Simulation summary

GdMoO₃ [Pnma] by r2SCAN meta-GGA => density 8.05 g/cm³, cohesive energy 6.39 eV/atom
KV2O4 [Pmmn] by r²SCAN+U => formation energy -2.43 eV per atom
ThMnCoSi₂ [I4/mmm] by r2SCAN meta-GGA => volume 16.5 Å³ per atom
β-Mg₃As₂ by r²SCAN, Reuss's bound at 300 K => Reuss bulk modulus at 300 K by r2SCAN 55 GPa